Calculations on wurtzite ZnO, 180° domain wall, (21-30) wall plane (an IDB* with a kink every 2½ cells, whose step moves those kinks, at +2% biaxial strain across the polar axis) with r2SCAN+rVV10 yield a mean bond length of Zn (inside a domain) of 1.981 Å, a mean bond length of Zn (at the wall) of 1.981 Å and a mean bond length of Zn (at the moving wall's transition state) of 1.990 Å.